First-principles data

Compound	Space group	Case	expt.	Functional	Remark	Surface energy σ [J m-2]
Ga5P2As3	Imm2	(100) surface, 5.9 Å film	-	MACE-MPA-0 (machine-learned potential)	-	0.64
pyrite-type palladium diselenide(1 1 0) surface	-	4.5 Å thick film	-	optB88-vdW	doubtful: it includes the strain energy of another functional's geometry	0.57
δ-Ni2Al3(10-10) surface	-	10.5 Å thick film	-	EAM (force field)	-	1.95
9R lithium metal(11-20) surface	R-3m	6.1 Å thick film	-	vdW-DF-cx	-	0.60
KCl (potassium chloride)	-	(0 0 1) face, 6.2 Å thick film	surface energy = 0.11 J/m² ((001) face, extrapolated to 0 K, cleavage or contact angle)	PET-OMAD-S (machine-learned potential)	-	0.13
lacunar spinel V4GaS8(0 0 1) surface	F-43m	14.4 Å thick film	-	PET-OMat-S (machine-learned potential)	-	0.28
β-silicon nitride(0001) surface	P63/m	7.3 Å thick film	Si3N4 (phase not stated): mean surface energy = 1.8 J/m² (clean powder surface)	PBEsol	-	2.92
Au2O3 (auric oxide)	Fdd2	(0 1 0) face, 12.8 Å thick film	-	PBE	doubtful: it includes the strain energy of another functional's geometry	1.23